[RPBE] diffusion of the pair of substitutional Si and a vacancy on Ta sites along the (11-21) twin boundary in WC-type TaN (remark: not checked against measurements; not relaxed in its magnetic state): excess migration barrier over bulk for the easiest direction = -0.56 eV, migration barrier in the easiest direction minus the bulk's, plus the segregation energy = -3.17 eV
[DFT-r2SCAN] amorphous In-Ga oxide (In:Ga = 2:1), O atom (bonded to 4 In; 3.25 Å from the defect) at an O vacancy (charge 0; the missing O was bonded to 3 In; nearest metals In at 1.7 Å, In at 2.0 Å, In at 2.2 Å, In at 3.2 Å and In at 3.3 Å) (remark: not checked against measurements; a learned potential made the glass; with the core hole its sign may differ): initial-state chemical shift of the O 1s binding energy from its mean in the defect-free film = 0.16 eV, defect-induced initial-state shift in the O 1s binding energy of the same atom = 0.04 eV
[DFT-r2SCAN] amorphous 2:1:2 indium-gallium-zinc oxide, O atom (neighbours Ga at 1.91 Å (which has 4 O), Zn at 2.02 Å (4 O), Zn at 2.15 Å (4 O), In at 2.18 Å (5 O); 2.38 Å from the defect) at an O vacancy (charge +2; the missing O was bonded to 1 In, 1 Ga and 2 Zn; nearest metals Ga at 2.1 Å, Zn at 2.4 Å, In at 2.6 Å, Zn at 2.8 Å and In at 3.1 Å) (remark: such values missed their lab check; a learned potential made the glass; includes a lasting rearrangement of the glass): nuclear quadrupole coupling constant C_Q of ¹⁷O = -1.95 MHz, ηQ = 0.80
[harmonic transition-state theory on optB88-vdW//rev-vdW-DF2] Hf(NH₃)Br₃* dissociation to Hf(NH₃)Br₂* + Br* on the HfN(100) surface exposing both Hf and N (remark: the same calculation in rev-vdW-DF2 missed its lab check on barriers): log10(kf/s⁻¹) at 200 °C = 9.5, log10(kf/s⁻¹) at 300 °C = 10.1, log10(kf/s⁻¹) at 400 °C = 10.4, base-10 logarithm of the per-site reverse rate constant in s⁻¹ at 300 °C and unit coverages = 9.5
[PBE0-D3(BJ)//ωB97X-D3(BJ)] gas-phase dissociative ionization e⁻ + La(NHMe)3 → La(NHMe)2⁺ (rearranged) + NHMe + 2 e⁻ (remark: not checked against measurements): thermochemical threshold Eth(0 K) = 8.17 eV
[r²SCAN+rVV10] initially unpassivated gold (100) surface with sulfur adsorbed to an areal density of 0.7 atoms/nm², A = 1.34 nm² per surface cell: mean atoms-in-molecules (AIM) charge by Bader partitioning for added S with Au coordination number 4 = -0.37 e, d_S-Au (avg.), added S bound to 4 Au = 2.506 Å
[r²SCAN+rVV10] a 5-atom Ir cluster on fluorinated α-Al2O3(0001), with 15.3 bridging F per nm², lowest form found, unreacted with the surface (remark: this method missed its lab check): energy gain per atom on clustering of isolated adatoms (positive if clustering is favorable) = 3.50 eV, ΔE for detaching one adatom to infinite separation on the surface = 4.47 eV, excess energy per atom relative to the bulk metal = 3.82 eV, average binding energy per atom of the supported cluster, free-atom reference (positive = bound) = 3.76 eV, ΔE of fission into supported clusters of size 3 and 2 = 5.50 eV
[optB86b-vdW on r²SCAN geometries] ZrC (Fm3̄m), C-site Ge (remark: not checked against measurements): Ge impurity formation energy, referenced to bulk Ge and diamond = 2.66 eV
[CCSD(T)//ωB97X-D3(BJ)] gas-phase dissociative ionization e⁻ + SnCl3(NHMe) → SnCl2(NHMe) + Cl⁺ + 2 e⁻ (remark: not checked against measurements): thermochemical threshold Eth(0 K) = 16.48 eV
[DFT-r2SCAN] grain boundary diffusion of In along the Σ5 (310)[001] symmetric tilt grain boundary in fcc Rh (remark: this method missed its lab check): substitutional In energy relative to the most stable In site there = 0.00 eV, energy of substitutional In paired with an Rh-site vacancy, relative to the lowest-energy In state there = 0.97 eV, excess energy of interstitial or interstitialcy In over the most favorable In state there = 0.93 eV
[r²SCAN with semicore states] amorphous 2:1:3 indium-gallium-zinc oxide, Zn atom (bonded to 5 O at 1.98 to 2.20 Å), quenched sample no. 4, free of defects (remark: such values missed their lab check; a learned potential made the glass): ⁶⁷Zn quadrupole coupling constant (C_Q) = -12.6 MHz
[RPBE at r²SCAN's lattice] C (Fd-3m), S on C's site next to interstitial H, charge 0, Cs symmetry: hydrogen–sulfur bond distance in the defect center = 1.290 Å
[one-shot HSE06 on r²SCAN+rVV10 orbitals and geometries] t-Hf₀.₅Zr₀.₅O₂ (101) slab in vacuum (P42/nmc, 5 cation layers), Miller indices referred to a 3.6 × 3.6 × 5.2 Å cell, alternating Hf and Zr planes, 4 O adsorbed as peroxide per 45 Å² cell on each surface (remark: not checked against measurements; it may have no barrier to the lower form; only metastable; the k-mesh can miss a band edge): electron affinity (EA) at the higher-vacuum-level face = 3.57 eV
[r²SCAN+rVV10] polar orthorhombic (Pca21) HfO2 with Y on 9.38% of the cation sites and V on 9.38% of the cation sites, stress-free, one quasi-random Hf26Y3V3O64 cell, lowest unconstrained path found for polarization reversal in 32 formula units (remark: not checked against measurements; the path passes a structure below both polar states): ΔEsw (switching barrier) = 23.8 meV per formula unit
[RPBE] Al₃Ni (Pnma), cementite structure with lattice parameters c < a < b, shear on the (010) plane in the [100] direction, remaining stresses relaxed to zero (remark: not checked against measurements): engineering shear strain γ at the ideal shear strength = 20.1 %
[DFT-r2SCAN] Si dangling bond (backed by three O) with added SH near the interface of nitrided SiO2 on Si(001), 5.9 Å from interface 1 on the amorphous SiO₂ side (remark: one site in one model; the site was built around H, so may be tight; a lower structure may be missing; not checked against measurements): dissociation energy into the defect plus a free SH radical (positive if bound), charge 0 conserved = 2.45 eV, binding energy of SH (positive for bound) referenced to the free SH radical, EF at the valence-band maximum of Si = 2.45 eV, binding energy relative to an isolated SH radical (positive if bound), EF at the middle of the Si gap = 2.45 eV, binding energy (positive if bound) relative to a free SH radical, Fermi level at the CBM of Si = 2.45 eV
[PBEsol (partly with r²SCAN force constants) + T-matrix and Boltzmann transport] 4H-SiC, Si-site K, 4H, Si(k) site, q = +1, 2 unpaired electrons, phonon scattering by free carriers neglected, 1e20 defects/cm³, T = 300 K, relaxation-time approximation (remark: the same calculation in r2SCAN missed its lab check on dopants that give free carriers; the defect's scattering is probably a little low; leaves out scattering by the defect's spin or reorientation; from a small supercell, whose images affect the defect strongly): 50% accumulation frequency of the lattice thermal conductivity = 2.6 THz, phonon mean free path (MFP) at which cumulative κ reaches 50% of the total = 600 nm
[PBEsol on r²SCAN geometries] Sn interstitial in a-HfO₂, EF at midgap (remark: not checked against measurements; a learned potential made the glass): ground-state charge state = 2 e
[LAK on r²SCAN geometries] zinc-doped GaAlAs₂ (P-4m2) containing 6.8×10²⁰ cm⁻³ of substitutional Zn_Ga (6.25% of that sublattice), periodically doped ordered alloy, neutral impurities, r2SCAN cell parameters from before doping, excluding SOC (remark: not checked against measurements): doping-induced shift of the lowest level of the split conduction band edge = 0.039 eV, spectral weight of the lowest level of the split conduction band edge = 50 %, ΔEC on doping, 2nd-lowest sublevel of the split edge = 0.084 eV, spectral weight (split conduction band edge, 2nd-lowest level) = 36 %, ΔE on doping (3rd-lowest sublevel of the split CB edge) = 0.415 eV, spectral weight of the third-lowest level into which the conduction band edge splits = 7 %
[PW6B95-D3(BJ)//ωB97X-D3(BJ)] the gas-phase protolysis TaH3Cp2 + CH3OH → TaH3(CH3O)Cp + CpH (remark: the same calculation in ωB97M-V missed its lab check on transition metals' reaction enthalpies): reaction enthalpy ΔHr (298 K) = 85.0 kJ/mol
[ωB97X-D3(BJ)] the gas-phase abstraction Ir(acac)3 + OH → Ir(CH3C(O)CHC(CH2)O)(acac)2 + H2O, acac: acetylacetonate: entropy of activation at 298 K with respect to the free reactants (doublet channel, 1 bar standard state) = -139.1 J/(mol K), ΔZPE‡ (doublet, relative to separated reactants) = -4.0 kJ/mol
[HSE06 on r²SCAN+rVV10 geometries] antipolar orthorhombic (Pbca) HfO2 with Al on 12.5% of the cation sites and compensating vacancies on 3.12% of the O sites, clamped to the polar phase's (111) plane at -2% biaxial strain, in its own lowest orientation, one quasi-random Hf28Al4O62 cell (remark: not checked against measurements; a more distorted form of the stress-free polar phase is lower): ΔE relative to the polar Pca2_1 film = -20.8 meV per formula unit
[DFT-r2SCAN] Ga-Zn-O in the amorphous phase (Ga:Zn at. ratio 1:1), Zn atom (bonded to 4 O; 3.95 Å from the defect) at interstitial H (charge -1; as H on metal; nearest metals Zn at 1.7 Å, Zn at 1.8 Å, Zn at 2.3 Å, Zn at 2.4 Å and Zn at 2.7 Å) (remark: not checked against measurements; a learned potential made the glass; usually not the lowest form at this charge; includes a lasting rearrangement of the glass; without the cell's charged background, about 0.2 eV higher per unit of positive charge; with the core hole its sign may differ): initial-state chemical shift of the Zn 1s binding energy from its mean in the defect-free film = 0.19 eV, defect-induced initial-state shift in the Zn 1s binding energy of the same atom = -0.13 eV
[DD-PBE0 on HSE06 geometries] diamond cubic Si (Fd3̄m), H-Se pair (Hᵢ–Se_Si), charge 0, spin 1/2, about C3v symmetry, nucleus: Se with 3 Si at 2.45 Å, part of the defect, 2.45 Å from the atom with the most spin (remark: the cell is far too small for this state): spin-up minus spin-down electron count in the atom's Voronoi cell = 0.043 electrons
[RPBE ΔSCF on r²SCAN+rVV10 geometries] Al(111) (clean surface), C atom (in C5H5Co; bonded to H, 2 C and Co; one of 5 alike) of the adsorbed product of the step CoCp2 → Co(C5H5)* + C5H5*, 0.91 nm⁻² coverage (remark: its lab check passed, but had no case like this; the product may have lower forms): BE(C 1s) relative to the Fermi edge with single-line experimental calibration = 284.68 eV
[rev-vdW-DF2] I-doped ferromagnetic Ni(100) (one Ni site substituted, 5.2 Å below the surface) (remark: this method missed its lab check on pure metals): substitution energy with I referenced to HI(g) − ½ H₂(g) and Ni to ferromagnetic bulk Ni = 2.05 eV
[rev-vdW-DF2//r²SCAN+rVV10] clean AlN(0001̄)-(2×2) with Al adatoms, reaction AsH3(g) → AsH2* + H* (dissociative adsorption; AsH2 goes to the Al adatom and H to the N rest atom) at an adatom and the nearest rest atom (bare Al and bare N), lateral cell area of 1.00 nm² (remark: not checked against measurements): energy of adsorption before reaction, with negative values for bound states = -0.77 eV, reaction energy with the separated reactants as the zero of energy, to the product = -2.92 eV
[DFT-HSE06] baddeleyite (ZrO₂), Zr-site Rh, charge 0, spin 1/2, about C1 symmetry, nucleus: O with 1 Rh at 2.08 Å and 3 Zr at 2.18 to 2.30 Å, 2.08 Å from the atom with the most spin: ¹⁷O HFC principal value Aii (lowest in magnitude) = -0.53 MHz, intermediate-magnitude principal value of the ¹⁷O hyperfine tensor = 1.29 MHz, ¹⁷O HFC principal value Aii (greatest in magnitude) = -20.3 MHz, core spin-polarisation contribution to A_iso(¹⁷O) = 4.21 MHz
[DFT-HSE06] O vacancy with added H near the interface of monoclinic HfO₂(001) on amorphous SiO₂, located in the monoclinic-phase HfO₂, 0.5 Å off interface #2 (remark: one site in one model; the passivant doesn't stay bonded at the defect; its depth differs with its charge): net spin magnetic moment in charge state +2 = 1 Bohr magnetons, d_min of the H atom (bond to O, q = +2) = 0.964 Å, net atomic charge on the H atom from IAO population analysis, charge state +2 = 0.44 e, maximum on-site spin moment from Hirshfeld partitioning, on Si, charge state +2 = 0.69 Bohr magnetons
[r²SCAN+rVV10] a free-standing (001) film of 2 cation layers cut from α-PbO2-type (Pbcn) TiO2, indexed on a 4.5 × 5.5 × 4.9 Å cell, bare (remark: not checked against measurements; the film left that phase as it relaxed, and what it became depends on the search): cation-plane spacing d(1–2), numbered from the outermost plane, mean of top and bottom = 2.040 Å
[ωB97M-V//ωB97X-D3(BJ) (ωB97X-V for some structures)] the gas-phase reaction MoO2(acac)2 + SiH(NH2)3 → MoH(O)2(acac) + Si(NH2)3(OC(CH3)(CHC(O)(CH3))), second reactant: a molecular model of a hydride on nitride; surface modeled: silicon nitride; acac: acetylacetonate (remark: not checked against measurements; part of the path wasn't followed, so the barrier may be higher): Δ‡H at 298 K (singlet PES, referenced to separated reactants) = 101.0 kJ/mol
[rev-vdW-DF2] Ir(100) with adsorbed Ir(CH₂CH): nearest-neighbour distance from adsorbate Ir to surface Ir = 2.51 Å, closest C(ads)–Ir(surf) contact = 2.05 Å, length of the longest Ir-C bond within the adsorbed species = 2.17 Å, length of the longest C-H bond within the adsorbed species = 1.10 Å, internal C-C bond length of the adsorbate = 1.42 Å